Simulation summary

Compound	Space group	System	Functional	Result
β-BeO (001) surface	-	9.4 Å film	PBE+D3	ionization potential 6.94 eV
AlInCO (11-20) surface	P3m1	8.5 Å film	MACE-MPA-0 (machine-learned potential)	specific surface energy 0.88 J m⁻²